First-principles data

an extra La atom in amorphous Cu50Zr50, relaxed from the largest voids, mean over sites / r2SCAN (remark: a learned potential made the glass) / Bader charge of La at the saddle point of the lowest-barrier hop 0.54 e / V_Bader(La) at the lowest-barrier saddle point 23.1 Å³ / magnetic moment of La at the saddle point of the lowest-barrier hop 0 μB / dNN(La) at the saddle point of the lowest-barrier hop 2.79 Å
hexagonal lanthanum(III) oxide, Ti_La, q = -1 / r2SCAN (remark: the ground state's spin is unsure) / mean Bader charge on 2 La atoms at 3.9 Å from the defect centre 2.10 e / net atomic charge from Bader analysis for one O atom 3.9 Å from the center of the defect -1.37 e / net atomic charge from Bader analysis for one La atom 4.6 Å from the center of the defect 2.08 e / net atomic charge from Bader analysis for one La atom 4.7 Å from the center of the defect 2.08 e